{"formula": "a-HfO2/a-SiO2 MIM structure (TiN(001) electrodes, added O dose of 1.7 × 10¹⁴ atoms/cm²)", "case": "O atom (bonded to 1 Si at 1.65 Å and 2 Hf at 2.12 to 2.35 Å; bonded to the added Si; 4.4 Å into the amorphous HfO2 from the electrode's outer plane) at Si on Hf's site (3.4 Å into the amorphous HfO2 from the electrode's outer plane) in a stack", "xc": "r2SCAN ΔSCF", "remark": "atoms' shifts narrowly missed their lab check; one small model of the interface; includes a wider rearrangement of the stack; the shift's zero is unsure by a few tenths of an eV", "O 1s core-level shift relative to the mean binding energy 3 to 5.5 Å from the metal in defect-free amorphous HfO2 [eV]": 0.52}
{"formula": "alpha-Al2O3", "sg": "R-3c", "case": "Cl on O's site next to interstitial H, charge +2, atom: O with 1 H at 0.99 Å and 3 Al at 1.86 to 2.10 Å, 1.0 Å from the defect", "xc": "PBEsol ΔSCF on r2SCAN geometries", "remark": "such values missed their lab check", "O 1s XPS chemical shift relative to the defect-free host [eV]": 2.14}
{"formula": "a-InGaZnO4 (low density, 5.24 g/cc)", "case": "O atom (neighbours Zn at 1.99 Å (which has 4 O), Zn at 2.08 Å (4 O), In at 2.10 Å (5 O), In at 2.19 Å (6 O)), sample 6, generated by quenching, no defect introduced", "xc": "HSE06 ΔSCF on r2SCAN geometries", "remark": "not checked against measurements; a learned potential made the glass", "O 1s XPS binding energy shift vs. the mean over O atoms in the defect-free film [eV]": -0.11}
{"formula": "HfO2-covered Si(001)", "case": "O atom (bonded to 3 Hf at 1.96 to 2.19 Å; 2.2 Å into the amorphous HfO2 from the interface) in a stack", "xc": "r2SCAN ΔSCF on HSE06 geometries", "remark": "atoms' shifts narrowly missed their lab check; one small model of the interface", "O 1s chemical shift from the average binding energy in the bulk-like region of the amorphous HfO2 [eV]": -0.26}
{"formula": "a-Al2O3/a-In3GaZn2O8 stack", "case": "O atom (bonded to 3 Al at 1.77 to 1.97 Å; 2.8 Å from the defect's centre; 2.6 Å into the amorphous Al2O3 from the interface) at an O vacancy (charge 0; 4.2 Å into the amorphous Al2O3 from the interface) in a stack", "xc": "PBEsol ΔSCF on HSE06 geometries", "remark": "atoms' shifts narrowly missed their lab check; one small model of the interface", "ΔEB(O 1s) relative to the same atom in the defect-free system [eV]": 1.22, "contribution of initial-state effects to the oxygen 1s XPS shift compared with the same atom without the defect [eV]": 1.32, "final-state term of ΔEB(O 1s) relative to the same atom in the defect-free model [eV]": -0.10}
{"formula": "bare Pnma-NiSi(010) (shortest cell edge along b)", "case": "O atom (bonded to 2 Si of the surface) of adsorbed atomic O, adsorption density 0.89 nm⁻²", "xc": "PBEsol ΔSCF on r2SCAN+rVV10 geometries", "remark": "not checked against measurements; the thin slab distorts; the surface is metastable, as it has a lower form; a bond of the surface opens", "work-function-corrected O 1s binding energy shift vs. O with 2 bonded H neighbours in H2O vapour (Φ of the adsorbate-free surface added) [eV]": -4.62}
{"formula": "HfO2 (monoclinic, (001) orientation) on SiO2 (amorphous)", "case": "O atom (bonded to 4 Hf at 2.07 to 2.79 Å; 1.9 Å from the defect's centre; 2.2 Å into the monoclinic HfO2 from the interface) at an O vacancy (charge +2; 1.5 Å into the monoclinic HfO2 from the interface) in a stack", "xc": "r2SCAN ΔSCF on HSE06 geometries", "remark": "atoms' shifts narrowly missed their lab check; one small model of the interface", "ΔEB(O 1s) relative to the same atom in the defect-free system [eV]": 0.99}
{"formula": "alpha-quartz SiO2", "sg": "P3221", "case": "Mg on Si's site next to Mg on Si's site, charge -2, atom: O with 1 O at 1.50 Å and 2 Mg at 1.99 to 2.03 Å, 1.7 Å from the defect", "xc": "PBEsol ΔSCF on r2SCAN geometries", "remark": "such values missed their lab check; less sure, as charge may have moved towards the hole", "O 1s XPS chemical shift relative to the defect-free host [eV]": -1.82}
{"formula": "amorphous In-Zn-O with In:Zn = 5:1", "case": "O atom (of a hydroxyl; neighbours In at 2.25 Å (which has 6 O), In at 2.25 Å (6 O), In at 2.45 Å (5 O); H at 0.987 Å; 0.99 Å from the defect) at an O vacancy holding two H (charge +2; as one H on metal and a hydroxyl; the missing O was bonded to 3 In; nearest metals In at 2.1 Å, In at 2.1 Å, In at 2.3 Å, In at 3.4 Å and In at 3.6 Å)", "xc": "HSE06 ΔSCF on r2SCAN geometries", "remark": "a learned potential made the glass; includes a lasting rearrangement of the glass; without the cell's charged background, about 0.2 eV higher per unit of positive charge", "O 1s XPS binding energy shift vs. the mean over O atoms in the defect-free film [eV]": 1.22}
{"formula": "cubic indium oxide", "case": "H in an interstitial position, charge +1, atom: O with 1 H at 0.99 Å, 4 In at 2.24 to 2.68 Å and 1 O at 2.60 Å, 1.0 Å from the defect", "xc": "r2SCAN ΔSCF", "remark": "such values missed their lab check; r2SCAN's shift here is over 25% off that measured for like bonds", "O 1s XPS chemical shift relative to the defect-free host [eV]": 2.25, "initial-state component of the oxygen 1s XPS chemical shift, referenced to the defect-free host [eV]": 1.57, "final-state contribution to the O 1s core-level shift relative to the perfect crystal [eV]": 0.68}
{"formula": "4H-silicon carbide", "case": "complex of an O-for-C substitution and an O-for-C substitution, 4H polytype, charge +2, on the C site with 4 Si at 1.88 to 1.90 Å, atom: O with 3 Si at 1.80 to 1.83 Å, part of the defect", "xc": "r2SCAN ΔSCF", "remark": "such values missed their lab check", "O 1s BE shift referenced to the oxygen-on-carbon defect with charge +2 [eV]": -0.59, "initial-state term of ΔEB(O 1s) (reference: O on the C site, defect charge +2) [eV]": -1.07, "final-state contribution to the O 1s core-level shift relative to O on the C site in charge state +2 [eV]": 0.48}
{"formula": "SiO2 on Si(001) under 1.5% biaxial tension", "case": "O atom (bonded to 2 Si at 1.61 to 1.68 Å with an angle of 131°; 3.1 Å from the defect's centre; 1.4 Å into the amorphous SiO2 from the interface) at a Si dangling bond (backed by three Si, a centre of the Pb family) (charge -1; 0.7 Å into the Si from the interface) in a stack", "xc": "PBEsol ΔSCF on HSE06 geometries", "remark": "atoms' shifts narrowly missed their lab check; one small model of the interface", "ΔEB(O 1s) relative to the same atom in the defect-free system [eV]": -0.62, "contribution of initial-state effects to the oxygen 1s XPS shift compared with the same atom without the defect [eV]": -0.57, "final-state term of ΔEB(O 1s) relative to the same atom in the defect-free model [eV]": -0.05}
{"formula": "amorphous multicomponent oxide with In, Ga and Zn cations in a mole ratio of 4:1:1", "case": "O atom (neighbours In at 2.10 Å (which has 5 O), In at 2.12 Å (6 O), In at 2.26 Å (6 O), In at 2.28 Å (5 O); 3.62 Å from the defect) at interstitial H (charge -1; as H on metal; nearest metals Zn at 1.7 Å, In at 2.1 Å, Ga at 2.2 Å, In at 3.2 Å and In at 3.7 Å)", "xc": "LAK ΔSCF on r2SCAN geometries", "remark": "not checked against measurements; a learned potential made the glass; usually not the lowest form at this charge; includes a lasting rearrangement of the glass; without the cell's charged background, about 0.2 eV higher per unit of positive charge", "O 1s XPS binding energy shift vs. the mean over O atoms in the defect-free film [eV]": 0.05}
{"formula": "clean (0001) surface of ruthenium", "case": "O atom (in Cl3OW; bonded to W, and to Ru of the surface) of reacted WOCl4 (split into Cl3OW (on Ru) and Cl (on Ru)), adsorption density 0.99 nm⁻²", "xc": "RPBE ΔSCF on r2SCAN+rVV10 geometries", "remark": "not checked against measurements; other products may be lower", "O 1s core-level shift (CLS) from O bound to W in gas-phase WOCl4 after conversion to the vacuum scale by adding the adsorbate-free surface's work function [eV]": -3.48}
{"formula": "bixbyite yttrium oxide", "case": "complex of H in an interstitial position and H in an interstitial position, charge 0, atom: O with 1 H at 0.99 Å, 4 Y at 2.36 to 2.64 Å and 1 O at 2.79 Å, 1.0 Å from the defect", "xc": "PBEsol ΔSCF on r2SCAN geometries", "remark": "such values missed their lab check", "O 1s XPS chemical shift relative to the defect-free host [eV]": 2.24}
{"formula": "(111) surface of iridium with 25% of its fcc hollows occupied by oxygen in a 2×2 superstructure", "case": "O atom (bonded to C) of intact adsorbed COS, adsorption density 0.98 nm⁻²", "xc": "PBEsol ΔSCF on r2SCAN+rVV10 geometries", "remark": "not checked against measurements; at best metastable, as a reacted form is lower", "O 1s core-level shift (CLS) from O bound to C in gas-phase COS after conversion to the vacuum scale by adding the adsorbate-free surface's work function [eV]": -4.37}
{"formula": "amorphous In-Ga-Zn oxide (In:Ga:Zn = 1:3:6)", "case": "O atom (neighbours Ga at 1.79 Å (which has 4 O), Zn at 1.89 Å (4 O), Zn at 1.92 Å (3 O); 2.54 Å from the defect) at interstitial H (charge -1; as H on metal; nearest metals Zn at 1.7 Å, Zn at 1.7 Å, Ga at 2.6 Å, Zn at 2.7 Å and Ga at 3.0 Å)", "xc": "LAK ΔSCF on r2SCAN geometries", "remark": "not checked against measurements; a learned potential made the glass; usually not the lowest form at this charge; without the cell's charged background, about 0.2 eV higher per unit of positive charge", "O 1s XPS binding energy shift vs. the mean over O atoms in the defect-free film [eV]": -0.19}
{"formula": "SiO2 on the basal planes of 4H-SiC", "case": "O atom (bonded to 2 Si at 1.61 Å with an angle of 160°; 3.1 Å from the defect's centre; 4.1 Å into the amorphous SiO2 from the interface at the Si face (0001) of 4H-SiC) at a C dangling bond (backed by three Si, a C adatom over a second-layer C) with added F (charge 0; 1.1 Å into the amorphous SiO2 from the interface at the Si face (0001) of 4H-SiC) in a stack", "xc": "PBEsol ΔSCF on HSE06 geometries", "remark": "atoms' shifts narrowly missed their lab check; one small model of the interface", "O 1s chemical shift from the average binding energy in the bulk-like region of the amorphous SiO2 in the absence of the defect [eV]": -0.35, "initial-state term of the O 1s XPS chemical shift, measured from the mean peak position within the amorphous SiO2 layer of the model without the defect [eV]": -0.30, "final-state relaxation component of the oxygen 1s photoemission shift from the average line inside the amorphous SiO2 before the defect is introduced [eV]": -0.05}
{"formula": "B4 zinc oxide", "case": "complex of a Li-for-Zn substitution and a F-for-O substitution, charge 0, atom: O with 1 Li at 1.93 Å and 3 Zn at 1.93 to 1.94 Å, 1.9 Å from the defect", "xc": "HSE06 ΔSCF on r2SCAN geometries", "remark": "such values missed their lab check", "O 1s XPS chemical shift relative to the defect-free host [eV]": -0.59}
{"formula": "non-crystalline Ga2O3", "case": "O atom (neighbours Ga at 1.85 Å (which has 4 O), Ga at 1.86 Å (3 O), Ga at 1.95 Å (5 O); 2.91 Å from the defect) at an O vacancy holding one H (charge +1; as H on metal; the missing O was bonded to 3 Ga; nearest metals Ga at 1.7 Å, Ga at 2.5 Å, Ga at 2.6 Å, Ga at 3.6 Å and Ga at 3.6 Å)", "xc": "HSE06 ΔSCF on r2SCAN geometries", "remark": "not checked against measurements; a learned potential made the glass; includes a lasting rearrangement of the glass; without the cell's charged background, about 0.2 eV higher per unit of positive charge", "O 1s XPS binding energy shift vs. the mean over O atoms in the defect-free film [eV]": 0.32}
{"formula": "amorphous Ga-Zn-O with Ga:Zn = 5:1", "case": "O atom (of a hydroxyl; neighbours Ga at 1.89 Å (which has 5 O), Ga at 1.94 Å (3 O); H at 0.970 Å; 0.97 Å from the defect) at interstitial H (charge -1; as a hydroxyl; nearest metals Ga at 2.4 Å, Ga at 2.4 Å, Zn at 2.9 Å, Ga at 2.9 Å and Ga at 3.3 Å)", "xc": "r2SCAN ΔSCF", "remark": "a learned potential made the glass; metals trap two of the electrons, and in HSE06 such forms are almost never as stable as charge +1; without the cell's charged background, about 0.2 eV higher per unit of positive charge", "O 1s XPS binding energy shift vs. the mean over O atoms in the defect-free film [eV]": 1.66}
{"formula": "ZrO2 (monoclinic, (001) orientation) on SiO2 (amorphous)", "case": "O atom (bonded to 2 Si at 1.69 Å and 1 Zr at 2.37 Å; 0.5 Å into the amorphous SiO2 from the interface) in a stack", "xc": "r2SCAN ΔSCF on HSE06 geometries", "remark": "atoms' shifts narrowly missed their lab check; one small model of the interface; includes this model's interface dipole", "shift in the oxygen 1s binding energy from its average in the interior of the monoclinic ZrO2 [eV]": 2.24}
{"formula": "disilicon dinitride oxide", "sg": "Cmc21, orthorhombic", "case": "oxygen divacancy, charge -2, atom: O with 2 Si at 1.63 Å, 3.4 Å from the defect", "xc": "PBEsol ΔSCF on r2SCAN geometries", "remark": "such values missed their lab check", "O 1s XPS chemical shift relative to the defect-free host [eV]": -1.25}
{"formula": "clean monoclinic HfO2(-111) slab", "case": "O atom (bonded to C, and to Hf of the surface) of intact adsorbed HCOOH, adsorption density 0.76 nm⁻²", "xc": "r2SCAN ΔSCF on r2SCAN+rVV10 geometries", "remark": "not checked against measurements; at best metastable, as a reacted form is lower", "ΔBE(O 1s) vs. O bonded to C in HCOOH(g) [eV]": -2.52, "initial-state contribution to the O 1s core-level shift relative to O bonded to C in gas-phase HCOOH [eV]": -0.33, "final-state contribution to the O 1s core-level shift relative to O bonded to C in gas-phase HCOOH [eV]": -2.19}
{"formula": "rutile TiO2", "sg": "P42/mnm", "case": "vacancy of O next to a vacancy of Ti, charge -2, atom: O with 2 Ti at 1.82 Å, 2.0 Å from the defect", "xc": "PBEsol ΔSCF on r2SCAN geometries", "remark": "such values missed their lab check", "O 1s XPS chemical shift relative to the defect-free host [eV]": -0.21}
{"formula": "amorphous multicomponent oxide with In, Ga and Zn cations in a mole ratio of 10:1:1", "case": "O atom (neighbours In at 2.06 Å (which has 5 O), In at 2.08 Å (4 O), In at 2.11 Å (5 O); 2.64 Å from the defect) at interstitial H (charge -1; as H on metal; nearest metals In at 1.9 Å, In at 2.2 Å, In at 2.6 Å, In at 3.2 Å and In at 3.3 Å)", "xc": "HSE06 ΔSCF on r2SCAN geometries", "remark": "not checked against measurements; a learned potential made the glass; usually not the lowest form at this charge; without the cell's charged background, about 0.2 eV higher per unit of positive charge", "O 1s XPS binding energy shift vs. the mean over O atoms in the defect-free film [eV]": -0.39}
{"formula": "TiN(001)/amorphous Al2O3/TiN(001) with an excess of 5.2 O atoms nm⁻²", "case": "O atom (bonded to 3 Al at 1.77 to 1.92 Å; 2.7 Å from the defect's centre; 3.8 Å into the amorphous Al2O3 from the electrode's outer plane) at H on O's site (1.8 Å into the amorphous Al2O3 from the electrode's outer plane) in a stack", "xc": "PBEsol ΔSCF on r2SCAN geometries", "remark": "atoms' shifts narrowly missed their lab check; one small model of the interface; the stack has a lower, rebuilt form; the shift's zero is unsure by a few tenths of an eV", "O 1s core-level shift relative to the mean binding energy 3 to 5.5 Å from the metal in defect-free amorphous Al2O3 [eV]": 0.37, "O 1s initial-state BE shift relative to the average for atoms between 3 and 5.5 Å from the metal in pristine amorphous Al2O3 [eV]": 0.39, "final-state relaxation contribution to the O 1s BE shift relative to the average for atoms 3 to 5.5 Å from the metal in pristine amorphous Al2O3 [eV]": -0.02}
{"formula": "film of SiO2 on (110) Si0.75Ge0.25 fully strained to Si", "case": "O atom (bonded to 2 Si at 1.63 to 1.67 Å with an angle of 127°; 3.2 Å from the defect's centre; 0.9 Å into the amorphous SiO2 from the interface) at a Si dangling bond (backed by two Si and one Ge) (charge 0; spin moment 1 μB; 0.9 Å into the Si0.75Ge0.25 from the interface) in a stack", "xc": "PBEsol ΔSCF on HSE06 geometries", "remark": "atoms' shifts narrowly missed their lab check; one small model of the interface; the mean of any spin-split line", "ΔEB(O 1s) relative to the same atom in the defect-free system [eV]": -0.03}
{"formula": "diamond-cubic germanium", "case": "complex of O in an interstitial position and a substitutional Si dopant, at the measured lattice, charge 0, atom: O with 1 Si at 1.61 Å and 1 Ge at 1.79 Å, part of the defect", "xc": "r2SCAN ΔSCF", "remark": "such values missed their lab check; one k-point can split like atoms by about 0.3 eV", "O 1s BE shift referenced to the O_i defect with charge 0 [eV]": 0.61, "initial-state O 1s binding-energy shift with respect to the O interstitial with charge 0 [eV]": 0.24, "final-state screening term in ΔEB(O 1s) relative to O_i(q = 0) [eV]": 0.37}
{"formula": "amorphous In-Ga-Zn oxide (In:Ga:Zn = 3:1:1)", "case": "O atom (of a hydroxyl; neighbours Ga at 2.03 Å (which has 6 O), In at 2.18 Å (4 O), In at 2.22 Å (6 O); H at 0.971 Å; 0.97 Å from the defect) at interstitial H (charge -1; as a hydroxyl; nearest metals Ga at 2.3 Å, In at 2.5 Å, In at 2.5 Å, In at 2.8 Å and Ga at 2.9 Å)", "xc": "LAK ΔSCF on r2SCAN geometries", "remark": "a learned potential made the glass; it may ionize in a larger cell; metals trap two of the electrons, and in HSE06 such forms are almost never as stable as charge +1; includes a lasting rearrangement of the glass; without the cell's charged background, about 0.2 eV higher per unit of positive charge", "O 1s XPS binding energy shift vs. the mean over O atoms in the defect-free film [eV]": 1.55}
{"formula": "amorphous multicomponent oxide with In, Ga and Zn cations in a mole ratio of 1:1:2", "case": "O atom (neighbours Zn at 1.89 Å (which has 4 O), Ga at 1.92 Å (4 O), Ga at 1.95 Å (4 O), Zn at 2.09 Å (4 O)), sample 6, generated by quenching, no defect introduced", "xc": "LAK ΔSCF on r2SCAN geometries", "remark": "not checked against measurements; a learned potential made the glass", "O 1s XPS binding energy shift vs. the mean over O atoms in the defect-free film [eV]": 1.50}
{"formula": "Si(100)-(2×1), with one F on each dimer atom", "case": "O atom (bonded to Mo) of intact adsorbed MoO2Cl2, coverage 0.85 per nm²", "xc": "PBEsol ΔSCF on r2SCAN+rVV10 geometries", "remark": "not checked against measurements; a bond of the surface opens; less sure, as electrons probably drifted into a level that the hole pulls down", "ΔBE(O 1s) vs. O bonded to Mo in MoO2Cl2(g) [eV]": -1.28}